Calculated properties

Within rev-vdW-DF2, CoSbS$_3$ [C2/m, monoclinic] is found to have an atomic volume of 20 Å^3/atom.
TaBa$_2$O$_4$ [I4/mmm, tetragonal] was studied in DFT-PBEsol, where its atomic volume equals 16 Å^3/atom.
Bi$_2$AuAg$_2$K$_2$Fr [C2/m, monoclinic] was studied in DFT-HSE06, where its atomic volume equals 35 Å^3/atom.
Bi$_2$CdSrK$_2$ [P$\bar{4}$m2, tetragonal] was studied in DFT (LDA), where its atomic volume equals 35 Å^3/atom.
Within PET-MAD-S 1.6 (machine-learned potential), HgPb$_5$Se$_6$ [C2/m, monoclinic] is found to have an atomic volume of 29 Å^3/atom.
ordered Hg$_{0.5}$Zn$_{0.5}$S$_{0.5}$Se$_{0.5}$ [R3m, rhombohedral] was studied in PET-OMAD-S (machine-learned potential), where its atomic volume equals 24 Å^3/atom.
Within DFT-r2SCAN, Cd$_2$ZnTe$_3$ [Cmc2$_1$, orthorhombic] is found to have an atomic volume of 33 Å^3/atom.
Within r2SCAN+D3(BJ), TaNb2Mo2Si10 [Fmmm] is found to have an atomic volume of 14 Å^3/atom.